Calculations on MoO₂I₂* → MoO₂I* + I* on Mo(321) precovered with 5.4 I/nm² (1.11 nm² surface supercell) with optB88-vdW//rev-vdW-DF2 (remark: the same calculation in rev-vdW-DF2 missed its lab check on clean surfaces' barriers; the saddle has no imaginary mode on a rigid slab; the layer rearranges into a higher form than its reference, and a lower one may exist) yield an energy of the transition state relative to the gas-phase reactant of -2.39 eV and an energy of the transition state less that on the clean surface, both relative to the gas of 4.31 eV.
With rev-vdW-DF2, we obtain for the reaction Ir(cod)(Cp)* → Ir(Cp)* + cod* on Ir(211) precovered with 7.7 NH per nm² (1.82 nm² cell, cod: 1,5-cyclooctadiene) (remark: this method missed its lab check on clean surfaces' barriers; DFT didn't follow the whole path) an energy of the transition state relative to the gas-phase reactant of 1.39 eV.
Calculations on the reaction HCOOH* → HCOO* + H* on Ru(0001) precovered with 5.9 CO per nm² (1.02 nm² cell) with RPBE//rev-vdW-DF2 (remark: any barrier to entering the layer is left out) yield an energy of the transition state relative to the gas-phase reactant of 0.51 eV.
With r2SCAN+rVV10//rev-vdW-DF2, we obtain for the reaction Ni(iPr-amd)2* → Ni(CH3CH(CH3)NC(CH2)NCH(CH3)CH3)(iPr-amd)* + H* on Ni/Si-terminated NiSi(111) precovered with 0.6 iPr-amd per nm² (1.54 nm² cell, iPr-amd: N,N'-diisopropylacetamidinate) (remark: the same calculation in rev-vdW-DF2 missed its lab check on clean surfaces' barriers) an energy of the transition state relative to the gas-phase reactant of -1.41 eV.
Calculations on the reaction N2H4* → 2 NH2* on Rh(211) precovered with 1.7 hfac per nm² (1.78 nm² cell, hfac: hexafluoroacetylacetonate) with optB88-vdW//rev-vdW-DF2 (remark: the same calculation in rev-vdW-DF2 missed its lab check on clean surfaces' barriers; the layer has a lower arrangement that the search missed; the search may have missed a lower arrangement of the layer; any barrier to entering the layer is left out) yield an energy of the transition state relative to the gas-phase reactant of -1.90 eV.
Calculations on the reaction Al(CH3)3* → Al(CH3)2* + CH3* on Al-terminated Al3Ti(110) precovered with 15.0 F per nm² (1.4 nm² cell) with optB88-vdW//rev-vdW-DF2 (remark: the same calculation in rev-vdW-DF2 missed its lab check on clean surfaces' barriers; the layer has a lower arrangement that the search missed; the saddle has no imaginary mode on a rigid slab; the surface itself rearranges; may include a further rebuilding of the surface; any barrier to entering the layer is left out; the saddle is mainly another motion than the bond's breaking) yield an energy of the transition state relative to the gas-phase reactant of -0.30 eV.
With RPBE//rev-vdW-DF2, we obtain for the reaction PtCl2(CO)2* → PtCl(CO)2* + Cl* on Si-terminated PtSi(011) (axes b < a < c) precovered with 3.8 CH3 per nm² (1.58 nm² surface supercell) (remark: only an estimate, as no saddle converged; further bonds break past the saddle) an energy of the transition state relative to the gas-phase reactant of 0.05 eV.